Task: estimate the r2SCAN result for BaPdIn (No. 187).
Answer: lowest optical phonon at the zone centre (negative if imaginary) 58.29 cm⁻¹

Q: What does PET-OMAD-S (machine-learned potential) give for Zr$_{2}$MgIn (No. 47)?
A: The lowest optical phonon at the zone centre (negative if imaginary) is 86.97 cm⁻¹.

Q: What does PBEsol give for wolframite-type InVO4 (P2/c) (-1.5% biaxial strain in the (100) plane)?
A: The lowest optical phonon at the zone centre (negative if imaginary) is 71.97 cm⁻¹, the mean electronic relative permittivity is 6.882 and the long-wavelength refractive index (mean over directions) is 2.623.

Task: estimate the HSE06 result for Sn$_{2}$Ge$_{3}$C (No. 44).
Answer: lowest optical phonon at the zone centre (negative if imaginary) 47.96 cm⁻¹

Q: What does PET-OMAD-S (machine-learned potential) give for HgCdSe$_{2}$ (No. 156)?
A: The lowest optical phonon at the zone centre (negative if imaginary) is 18.98 cm⁻¹.

Task: estimate the HISS result for YCd$_{2}$SbO$_{6}$ (No. 146) (with the lattice vectors of YCd$_{2}$BiO$_{6}$).
Answer: lowest optical phonon at the zone centre (negative if imaginary) 85.33 cm⁻¹

Task: estimate the PET-OMat-S (machine-learned potential) result for LiBaAlBi2 (I-4m2).
Answer: lowest optical phonon at the zone centre (negative if imaginary) 52.35 cm⁻¹

Q: What does PBEsol give for Cs$_{2}$ScO$_{6}$Cl (No. 225)?
A: The lowest optical phonon at the zone centre (negative if imaginary) is -511.6 cm⁻¹.

Q: What does PBEsol give for tetragonal RbK2TeH (P4/mmm)?
A: The lowest optical phonon at the zone centre (negative if imaginary) is 51.99 cm⁻¹, the mean electronic relative permittivity is 3.982, the long-wavelength refractive index (mean over directions) is 1.996 and the birefringence (extraordinary less ordinary index) is 0.008.

Task: estimate the r2SCAN result for Ti$_{2}$Mo$_{2}$Ru (No. 139).
Answer: lowest optical phonon at the zone centre (negative if imaginary) 127.8 cm⁻¹

Task: estimate the HISS result for tetrataenite (NiFe) ([001], [100] shear strain component = +3.6%).
Answer: lowest optical phonon at the zone centre (negative if imaginary) 241.1 cm⁻¹

Q: What does r2SCAN give for Pd$_{3}$In (No. 221) (+2% uniaxial deformation along [001])?
A: The lowest optical phonon at the zone centre (negative if imaginary) is 113.4 cm⁻¹.

Q: What does MACE-MPA-0 (machine-learned potential) give for BaCa$_{2}$Al (No. 123)?
A: The lowest optical phonon at the zone centre (negative if imaginary) is 56.64 cm⁻¹.

Q: What does PBEsol give for GaAlN2 (R-3m) (+1.6% uniaxial strain along [11-20])?
A: The lowest optical phonon at the zone centre (negative if imaginary) is 177.1 cm⁻¹, the mean lattice thermal conductivity at 300 K is 15.58 W/(m K), the lattice thermal conductivity across the c axis at 300 K is 15.47 W/(m K), the lattice thermal conductivity along the c axis at 300 K is 15.80 W/(m K) and the mean lattice thermal conductivity at 300 K with a single isotope of each element is 15.67 W/(m K).

Q: What does PET-OMAD-S (machine-learned potential) give for Cd$_{3}$ZnSeTe$_{3}$ (No. 25)?
A: The lowest optical phonon at the zone centre (negative if imaginary) is 34.64 cm⁻¹, the mean lattice thermal conductivity at 300 K is 4.701 W/(m K) and the mean lattice thermal conductivity at 300 K with a single isotope of each element is 4.769 W/(m K).

Q: What does r2SCAN give for IrRhCdGa (No. 216)?
A: The lowest optical phonon at the zone centre (negative if imaginary) is 143.8 cm⁻¹.